{"compound": "4H-SiC", "space_group": "P63mc", "system": "Ti on Si's site next to interstitial C, 4H polytype, charge -2, Cs symmetry", "method": "RPBE at r2SCAN's lattice", "C–C bond length at the defect [Å]": 1.462}